* Au<sub>2</sub>CoIn (space group P3m1): PBEsol Drude plasma energy (along c) 5.207 eV, resistivity times mean free path, ρλ (mean over directions) 13.25 10⁻¹⁶ Ω m², resistivity times mean free path, ρλ (in the basal plane) 13.20 10⁻¹⁶ Ω m², resistivity times mean free path, ρλ (along c) 13.36 10⁻¹⁶ Ω m²
* TiCrCN (space group R3m): PBEsol (remark: not the ground state) Drude plasma energy (along c) 4.803 eV, resistivity times mean free path, ρλ (mean over directions) 8.698 10⁻¹⁶ Ω m², resistivity times mean free path, ρλ (in the basal plane) 9.098 10⁻¹⁶ Ω m², resistivity times mean free path, ρλ (along c) 7.994 10⁻¹⁶ Ω m²
* L11 CoPt (space group R-3m): PBEsol Drude plasma energy (along c) 5.514 eV, resistivity times mean free path, ρλ (mean over directions) 6.064 10⁻¹⁶ Ω m², resistivity times mean free path, ρλ (in the basal plane) 5.219 10⁻¹⁶ Ω m², resistivity times mean free path, ρλ (along c) 8.965 10⁻¹⁶ Ω m²
* CoIr (space group R-3m): PBEsol Drude plasma energy (along c) 7.502 eV, resistivity times mean free path, ρλ (mean over directions) 4.174 10⁻¹⁶ Ω m², resistivity times mean free path, ρλ (in the basal plane) 4.090 10⁻¹⁶ Ω m², resistivity times mean free path, ρλ (along c) 4.353 10⁻¹⁶ Ω m²